| formula | space group | system | method | remark | result |
|---|---|---|---|---|---|
| reaction Rh(CH2CHCHCH2)(Cp)* → Rh(CH2CHCHCH)(Cp)* + H* on Rh(111) precovered with 1.9 (Cp) per nm² | - | 1.57 nm² cell | harmonic transition-state theory on rev-vdW-DF2 | this method missed its lab check on clean surfaces' barriers; an adsorbate's ring lies on the surface, and has nearly left its metal; an adsorbed state may be short-lived; may be too fast, as any rise to the separated fragments isn't counted | log₁₀ of the forward rate constant kf (s⁻¹) at 200 °C 7.9; log₁₀ of the forward rate constant kf (s⁻¹) at 300 °C 8.8; log₁₀ of the forward rate constant kf (s⁻¹) at 400 °C 9.4 |
| 6-cation-layer brookite TiO2(010) slab in vacuum | - | indexed on a 9.2 × 5.4 × 5.1 Å cell, with 2 H2O taken up on each face per 47 Å² cell | one-shot HSE06 on r2SCAN+rVV10 orbitals and geometries | not checked against measurements; sensitive to the arrangement of H | ionisation potential shift relative to the clean slab (measured from the bulk valence band maximum, averaged over the two faces) -0.32 eV |
| β-gallia | - | Be on the Ga site adjacent to an O monovacancy, on the Ga site with 4 O neighbours at a mean 1.84 Å and the O site with 3 Ga neighbours at a mean 1.91 Å, net spin 1 μB at charge 0 and 0 μB at charge -1, in a metastable form at charge -1 | DD-r2SCAN | one charge is never the lowest (negative U); such values missed their lab check | E_rel (q = 0, from the q = -1 geometry) 2.04 eV; S (q = 0, from the q = -1 geometry) 73; effective vibrational energy ħΩ of the charge 0 state along the 0/-1 configuration coordinate 25 meV; effective vibrational energy ħΩ of the charge -1 state along the 0/-1 configuration coordinate 23 meV |
| monoclinic HfO2 | P21/c | C on O's site next to Sn on Hf's site, on the O site with 3 Hf neighbours at a mean 2.08 Å, net spin 1 μB at charge +1 and 2 μB at charge 0 | HISS | one charge is never the lowest (negative U); the spin is unsure; from an extrapolated curve; such values missed their lab check | E_rel (q = 0, from the q = +1 geometry) 4.83 eV |